Q: What does r2SCAN give for ordered B-for-Al substitution (1 per 4 Al sites) in aluminum nitride (P6_3mc) (wurtzite structure, neutral Al3BN4 cell of symmetry Cm, B fills whole (0001) planes, in tension along [0001], other stresses relaxed) (remark: the cell distorts with no load, and only one orientation of that was followed; B has broken a bond, so the cell is no longer wurtzite; on a k-mesh that may miss the band edges)?
A: The calculated Eg at a tensile strain of 12.5% (highest filled to lowest empty state, 0 if the impurity supplies carriers) is 2.40 eV, the calculated Eg at a tensile strain of 15% (highest filled to lowest empty state, 0 if the impurity supplies carriers) is 1.98 eV, the calculated Eg at a tensile strain of 17.5% (highest filled to lowest empty state, 0 if the impurity supplies carriers) is 1.55 eV, the calculated Eg at a tensile strain of 18.8% (highest filled to lowest empty state, 0 if the impurity supplies carriers) is 1.38 eV and the calculated Eg at a tensile strain of 20% (highest filled to lowest empty state, 0 if the impurity supplies carriers) is 1.19 eV.

Q: What does HSE06 on r2SCAN geometries give for hexagonal zinc(II) oxide (P6_3mc) (wurtzite structure, in biaxial tension in (11-20), equal strains in the plane, free along its normal) (remark: on a coarse k-mesh that may miss the band edges)?
A: The Eg at the highest stress reached with r2SCAN is 1.30 eV.

Q: What does r2SCAN+rVV10 give for orthorhombic phosphorus (Cmce) (black-phosphorus-type structure, axes a < c < b, in tension along [001], other stresses relaxed) (remark: on a k-mesh that may miss the band edges)?
A: The calculated band gap at 27.5% tensile strain is 0.00 eV, the calculated band gap at 30% tensile strain is 0.00 eV and the calculated band gap at 32.5% tensile strain is 0.00 eV.

Task: estimate the r2SCAN result for an ordered alloy with Te on 1 of 16 Si sites in Si (Fd-3m) (neutral Si15Te cell of symmetry R3m, in tension along [111], other stresses relaxed) (remark: the cell distorts with no load, and only one orientation of that was followed; a metastable form, as the cell has a lower one with no load; on a coarse k-mesh that may miss the band edges).
Answer: HOMO–LUMO gap at the maximum r2SCAN stress (zero if the dopant introduces carriers) 0.00 eV

Task: estimate the r2SCAN result for ordered Cd-for-In substitution (1 per 8 In sites) in indium(III) phosphide (F-43m) (neutral In7CdP8 cell of symmetry F-43m, in shear on (111) along [11-2], other stresses relaxed) (remark: on a k-mesh that may miss the band edges).
Answer: calculated band gap at 17.5% shear strain (highest occupied to lowest unoccupied level, zero if the dopant adds carriers) 0.00 eV, calculated band gap at 21% shear strain (highest occupied to lowest unoccupied level, zero if the dopant adds carriers) 0.00 eV, calculated band gap at 24.5% shear strain (highest occupied to lowest unoccupied level, zero if the dopant adds carriers) 0.00 eV, calculated band gap at 28% shear strain (highest occupied to lowest unoccupied level, zero if the dopant adds carriers) 0.00 eV, calculated band gap at 31.5% shear strain (highest occupied to lowest unoccupied level, zero if the dopant adds carriers) 0.00 eV and calculated band gap at 35% shear strain (highest occupied to lowest unoccupied level, zero if the dopant adds carriers) 0.00 eV

Q: What does r2SCAN+rVV10 give for rhombohedral antimony(III) telluride (R-3m) (tetradymite structure, in tension along [10-10], other stresses relaxed) (remark: past the first instability in r2SCAN+rVV10; on a coarse k-mesh that may miss the band edges)?
A: The Eg at the r2SCAN+rVV10 peak stress is 0.00 eV.

Q: What does r2SCAN give for cubic boron arsenide (F-43m) (in shear on (110) along [1-10], other stresses relaxed) (remark: on a coarse k-mesh that may miss the band edges)?
A: The Eg at the highest stress reached with r2SCAN is 0.00 eV.

Q: What does r2SCAN give for cleavage along the (100) plane of tetragonal zirconium dioxide (P4_2/nmc) (tetragonal structure, cut between atomic planes 1.80 Å apart, with Zr and O outermost on both sides) (remark: on a k-mesh that may miss the band edges)?
A: The calculated Eg with the two halves rigidly pulled apart by 1.05 Å is 3.48 eV, the calculated Eg with the two halves rigidly pulled apart by 1.4 Å is 3.30 eV, the calculated Eg with the two halves rigidly pulled apart by 1.9 Å is 2.80 eV, the calculated Eg with the two halves rigidly pulled apart by 2.6 Å is 2.32 eV and the calculated Eg with the two halves rigidly pulled apart by 3.6 Å is 2.13 eV.

Q: What does r2SCAN give for ordered Sn-for-Ga substitution (1 per 8 Ga sites) in gallium(III) arsenide (F-43m) (neutral Ga7SnAs8 cell of symmetry F-43m, in tension along [111], other stresses relaxed) (remark: on a k-mesh that may miss the band edges)?
A: The calculated Eg at a tensile strain of 12.5% (highest filled to lowest empty state, 0 if the impurity supplies carriers) is 0.00 eV, the calculated Eg at a tensile strain of 15% (highest filled to lowest empty state, 0 if the impurity supplies carriers) is 0.00 eV, the calculated Eg at a tensile strain of 16.4% (highest filled to lowest empty state, 0 if the impurity supplies carriers) is 0.00 eV, the calculated Eg at a tensile strain of 17.5% (highest filled to lowest empty state, 0 if the impurity supplies carriers) is 0.00 eV, the calculated Eg at a tensile strain of 18.1% (highest filled to lowest empty state, 0 if the impurity supplies carriers) is 0.00 eV and the calculated Eg at a tensile strain of 18.8% (highest filled to lowest empty state, 0 if the impurity supplies carriers) is 0.00 eV.

Q: What does HSE06 on r2SCAN geometries give for tetragonal titania (I4_1/amd) (anatase structure, in tension along [001], other stresses relaxed) (remark: past the first instability in r2SCAN; on a coarse k-mesh that may miss the band edges)?
A: The Eg at the highest stress reached with r2SCAN is 4.08 eV.